Crystal; Space group; System; Theory; Remark; Result
TiFePt3Ni3; P-4m2; -; EAM (force field); -; "shear modulus (Hill average) 52.87 GPa; Young's modulus (Hill average) 145.4 GPa; elastic constant C11 255.2 GPa; elastic constant C12 162.8 GPa; elastic constant C13 179.7 GPa; elastic constant C33 200.4 GPa"
KMoS2; P-1; +1% uniaxial strain along [100]; PBE; doubtful; hole mass (harmonic mean over directions) 2.624 m_e